r2SCAN+U predicts that zinc manganese fluoride (ZnMnF$_{5}$) (space group C2/c) has a computed band gap of 2.0 eV.

r2SCAN meta-GGA gives As$_{2}$Hf$_{3}$Ni$_{4}$Sb$_{2}$ (space group I$\bar{4}$2m) an electron density of states mass of 0.46 m_e, an effective density of conduction states at 300 K of 7.9e+18 per cm³, a distance to the next conduction band of 0.14 eV, a hole mass of 0.87 m_e, a hole density of states mass of 2.5 m_e and an effective density of valence states at 300 K of 1e+20 per cm³.

r2SCAN meta-GGA predicts that Zr$_{2}$RuPdBi$_{2}$ intermetallic (space group I$\bar{4}$2d) has an electron density of states mass of 1.2 m_e, an effective density of conduction states at 300 K of 3.3e+19 per cm³, a distance to the next conduction band of 0.00 eV, a hole mass of 0.59 m_e, a hole density of states mass of 1.4 m_e and an effective density of valence states at 300 K of 4.1e+19 per cm³.

r2SCAN meta-GGA gives Ba$_{2}$Mg$_{3}$AlSn$_{4}$ intermetallic (space group P$\bar{4}$m2) a mean interband ε2 from 800 to 2500 nm of 12.

r2SCAN meta-GGA predicts that gold (space group Im$\bar{3}$m) has a plasma frequency of 9.41 eV, a rms Fermi velocity of 14.9 ×10⁵ m/s and a resistivity times mean free path of 8.31 ×10⁻¹⁶ Ω m². In experiments on Au (Fm-3m), the plasma energy is 9.1 eV (Drude model parameter).

r2SCAN meta-GGA gives BaHfPt intermetallic (space group P4/nmm) an absorption of a small sphere in water (400 to 700 nm) of 18 μm²/μm³ and an absorption of a small sphere in water (700 to 1350 nm) of 7.2 μm²/μm³.

r2SCAN meta-GGA predicts that C15 Laves phase CeMg$_{2}$ has a permittivity at 633 nm (ε1) of -11 and a permittivity at 633 nm (ε2) of 14.

r2SCAN+U gives F$_{6}$O$_{2}$V$_{3}$ (space group P$\bar{1}$) an electron density of states mass of 4.7 m_e, an effective density of conduction states at 300 K of 2.6e+20 per cm³, a distance to the next conduction band of its spin of 0.02 eV, a distance to the conduction bottom of the other spin of 1.07 eV, a hole mass of 8.0 m_e and a hole density of states mass of 7.7 m_e.